Calculations on InOCl on SnS2 with HSE06 with r²SCAN's spin-orbit shift yield a theoretical band gap of SnS2 of 2.46 eV and a theoretical band gap of InOCl of 4.25 eV.
With DFT (r2SCAN), we obtain for Sc5Ge3 [P63/mcm, No. 193] a compression modulus of 91 GPa.
With r²SCAN+rVV10 with HSE06 band edges, we obtain for MoSi2-type TaNi2(001) on a tetragonal CuInS2(110) substrate (remark: this method failed a lab check: a barrier's change between two metals on one substrate) a Schottky barrier height for electrons of -0.0967 eV and a Schottky barrier height for holes of 1.29 eV.
Calculations on the cubic YPt3(110)/sulvanite-type Cu3TaTe4(110) interface, coincidence cell 2 with r²SCAN+rVV10 (remark: this method failed a lab check: work of separation) yield a work of separation of 2.08 J/m2.
With r²SCAN+D4, we obtain for hexagonal GeSb4Te7 [P-3m1, No. 164] a cell volume per atom of 31.9 Å³/atom.
Calculations on orthorhombic PdSe2(001) on monoclinic SrAl4O7(100) with r²SCAN+rVV10 with HSE06 band edges yield a VBO (PdSe2 − SrAl4O7) of 1.40 eV.
With r²SCAN+rVV10, we obtain for the orthorhombic BaZnF4(110)/trigonal ThCu2P2(10-11) interface a work of separation of 1.01 J/m2, a minimum interfacial distance of 2.33 Å and an interfacial dipole shift of 0.0298 eV.
Calculations on P3121 Te(10-10) on P21/m In6S7(001) with r²SCAN+rVV10 yield a work of separation of 0.230 J/m2, a minimum interfacial distance of 3.24 Å and an interfacial dipole shift of -0.323 eV.
With r²SCAN+rVV10, we obtain for the zinc-blende BeTe(110)/marcasite-type OsSb2(110) interface a work of separation of 0.503 J/m2, a minimum interfacial distance of 2.51 Å and an interfacial dipole shift of 0.443 eV.
Calculations on the γ-Bi2MoO6(110)/hexagonal MoSe2(0001) interface, coincidence cell 2 with r²SCAN+rVV10 yield a work of separation of 0.313 J/m2, a minimum interfacial distance of 3.07 Å and an interfacial dipole shift of -0.0301 eV.
Calculations on the tetragonal Ba2ZnN2(101)/cubic GaAs(111)B interface, coincidence cell 3 with r²SCAN+rVV10 yield a work of separation of 1.76 J/m2, a minimum interfacial distance of 1.90 Å and an interfacial dipole shift of -4.22 eV.
Calculations on P2/c MgWO4(010) on P2/c NiWO4(010) with r²SCAN+rVV10 yield a work of separation of 1.39 J/m2, a minimum interfacial distance of 2.21 Å and an interfacial dipole shift of -0.453 eV.